Calculated properties

compound  system  theory  remark  peak cross-section of the O K-edge absorption (1st of 2 peaks) [Mb]  peak cross-section of the O K-edge absorption (2nd of 2 peaks) [Mb]
amorphous In2O3  O atom (neighbours In at 2.06 Å (which has 5 O), In at 2.15 Å (5 O), In at 2.20 Å (5 O), In at 2.33 Å (6 O)), quenched sample no. 6, free of defects, convolved with a 1 eV broadening function, energies calibrated on the observed peak of ZnO  LAK with a full core hole on r2SCAN geometries  not checked against measurements; a learned potential made the glass  1.15  0.68
low-density a-InGaZnO4 model with ρ = 5.53 g·cm⁻³  O atom (neighbours Ga at 1.82 Å (which has 4 O), Ga at 1.83 Å (4 O), In at 2.10 Å (5 O)), quenched sample no. 8, free of defects, convolved with a 1 eV broadening function, energies calibrated on the observed peak of ZnO  LAK with a full core hole on r2SCAN geometries  not checked against measurements; a learned potential made the glass  0.73  1.19